DFT results

Calculations on the trigonal Hf4In2BN(10-10) surface [P-3m1, No. 164] (d_slab = 14.4 Å) with HSE06 yield a theoretical band gap of 0.00 eV.